First-principles data

With r²SCAN, we obtain for diffusion of the pair of substitutional Cu and a vacancy on Ni sites along the Σ7 (321)[-111] symmetric tilt grain boundary in CsCl-type NiAl (remark: not checked against measurements) an energy change on moving the defect from bulk NiAl to the boundary (negative if energetically favourable) of -0.37 eV.